Simulation summary

With r2SCAN+D4, we obtain for the (110) surface of ordered Ba0.5Ca0.5Au [No. 123] (10.6 Å film) (remark: doubtful) an average DOS within approximately ±0.2 eV of the Fermi level of 0.677 states/eV per atom.
With OFR2, we obtain for the (001) surface of MgNi4As2 [No. 136] (9.1 Å film) an average DOS within approximately ±0.2 eV of the Fermi level of 0.773 states/eV per atom.
With r2SCAN+rVV10, we obtain for Sr2NiCu [P63/mmc] an average DOS within approximately ±0.2 eV of the Fermi level of 0.750 states/eV per atom.
Calculations on CaYCu2Ga4 [Amm2] with r2SCAN+D3(BJ)-ATM yield an average DOS within approximately ±0.2 eV of the Fermi level of 0.257 states/eV per atom.